DFT results

[r2SCAN] BaFeTe3 (Amm2): crystallographic density D_x = 6.00 g cm⁻³, formation energy with respect to competing phases = 320 meV/atom, cohesive energy of the solid = 3.29 eV/atom, N(E_F) = 0.41 per eV per atom
[r2SCAN] FePd2 (I4/mmm): crystallographic density D_x = 10.51 g cm⁻³, formation energy with respect to competing phases = -8 meV/atom, cohesive energy of the solid = 4.45 eV/atom, N(E_F) = 0.58 per eV per atom
[r2SCAN] Co5Pd3 (R-3m): crystallographic density D_x = 10.14 g cm⁻³, formation energy with respect to competing phases = 91 meV/atom, cohesive energy of the solid = 4.41 eV/atom, N(E_F) = 0.81 per eV per atom
[r2SCAN] Ca2Cu2Te3 (C2/m): crystallographic density D_x = 5.23 g cm⁻³, formation energy with respect to competing phases = 32 meV/atom, cohesive energy of the solid = 3.78 eV/atom, N(E_F) = 0.02 per eV per atom
[r2SCAN] BaTa3Zn5 (Cmce): crystallographic density D_x = 9.53 g cm⁻³, formation energy with respect to competing phases = 35 meV/atom, cohesive energy of the solid = 3.84 eV/atom, N(E_F) = 0.45 per eV per atom
[r2SCAN] Y2MgO4 (Fd-3m): crystallographic density D_x = 4.41 g cm⁻³, formation energy with respect to competing phases = 189 meV/atom, cohesive energy of the solid = 6.47 eV/atom
[r2SCAN+rVV10] La2Th3 (R-3m): crystallographic density D_x = 9.83 g cm⁻³, formation energy with respect to competing phases = 38 meV/atom, cohesive energy of the solid = 5.47 eV/atom, N(E_F) = 1.34 per eV per atom
[r2SCAN+rVV10] VSb2Se7 (C2/m): crystallographic density D_x = 5.86 g cm⁻³, formation energy with respect to competing phases = 167 meV/atom, cohesive energy of the solid = 3.18 eV/atom, N(E_F) = 0.57 per eV per atom
[PBEsol] TiNb4Te2Se6 (P63/mmc): crystallographic density D_x = 7.09 g cm⁻³, N(E_F) = 0.28 per eV per atom
[r2SCAN+rVV10] AgCu2PO4 (P4/n): crystallographic density D_x = 5.90 g cm⁻³, formation energy with respect to competing phases = 99 meV/atom, cohesive energy of the solid = 4.58 eV/atom
[r2SCAN+rVV10] VSbF8 (P1): crystallographic density D_x = 3.40 g cm⁻³, formation energy with respect to competing phases = 51 meV/atom, cohesive energy of the solid = 4.25 eV/atom
[r2SCAN] Rb2AgO(NO3) (Pca21): crystallographic density D_x = 3.96 g cm⁻³, formation energy with respect to competing phases = 53 meV/atom, cohesive energy of the solid = 3.47 eV/atom
[r2SCAN] Mn2RuSn (Pmmn): crystallographic density D_x = 8.74 g cm⁻³, formation energy with respect to competing phases = 126 meV/atom, cohesive energy of the solid = 4.07 eV/atom, N(E_F) = 0.70 per eV per atom
[r2SCAN] Nb4Mn2Ge (P6/mmm): crystallographic density D_x = 8.21 g cm⁻³, formation energy with respect to competing phases = 18 meV/atom, cohesive energy of the solid = 5.37 eV/atom, N(E_F) = 0.80 per eV per atom
[r2SCAN] ScSi3N5 (P63/mmc): crystallographic density D_x = 3.71 g cm⁻³, formation energy with respect to competing phases = 343 meV/atom, cohesive energy of the solid = 5.80 eV/atom
[r2SCAN] HfO (P-62m): crystallographic density D_x = 12.98 g cm⁻³, cohesive energy of the solid = 7.39 eV/atom, N(E_F) = 0.009 per eV per atom
[r2SCAN] Ta2Ir5Si (P-62m): crystallographic density D_x = 18.77 g cm⁻³, formation energy with respect to competing phases = 63 meV/atom, cohesive energy of the solid = 7.74 eV/atom, N(E_F) = 0.35 per eV per atom
[r2SCAN] MgBe6C2N2 (R3m): crystallographic density D_x = 2.62 g cm⁻³, formation energy with respect to competing phases = 93 meV/atom, cohesive energy of the solid = 5.10 eV/atom
[r2SCAN] RaAg2Au4 (C2/m): crystallographic density D_x = 12.38 g cm⁻³, formation energy with respect to competing phases = 73 meV/atom, cohesive energy of the solid = 3.28 eV/atom, N(E_F) = 0.31 per eV per atom
[vdW-DF3-opt2] AcBiOTeS (P4/nmm): crystallographic density D_x = 7.54 g cm⁻³, formation energy with respect to competing phases = 22 meV/atom
[r2SCAN+rVV10] PtSnO (R-3m): crystallographic density D_x = 9.49 g cm⁻³, cohesive energy of the solid = 4.84 eV/atom
[r2SCAN] TiFeRh2 (Fm-3m): crystallographic density D_x = 9.22 g cm⁻³, formation energy with respect to competing phases = 85 meV/atom, cohesive energy of the solid = 5.59 eV/atom, N(E_F) = 1.05 per eV per atom
[r2SCAN+U] ScV3O6 (P1): crystallographic density D_x = 4.64 g cm⁻³
[r2SCAN] CrB-type YGe: crystallographic density D_x = 5.90 g cm⁻³, cohesive energy of the solid = 4.98 eV/atom, N(E_F) = 0.444 per eV per atom